HISS predicts that a freestanding sheet of La2SeF2Cl2 (No. 166) (1 layer thick) has a calculated band gap E_g of 4.16 eV.
DFT (LDA) gives a freestanding sheet of Bi2Sb2Ga2Te9 (No. 12) (2L) an EA of 5.00 eV.